PET-OMat-S+D3(BJ) (machine-learned potential) predicts that Cd at the Sb position (Cd(Sb)) (site 4 of 6) in triclinic InBiSb6Te12 in P1 (1 in 12) has an energy of substitution of -0.22 eV.
PBEsol gives Mn substituting for Pd in B2 PdAl in Pm-3m (1 in 16) a N(E) within ~0.4 eV of E_F of 0.367 states/eV per atom.